Calculated properties

1. GaCrMgO4 (space group Imma): r2SCAN meta-GGA (remark: not the ground state) absorption edge at α = 10 μm⁻¹ 4.762 eV, R(589 nm) 12.37 %, refractive index at 589 nm 2.085, k (589 nm) 0.000, refractive index at 193 nm 2.124, k (193 nm) 1.275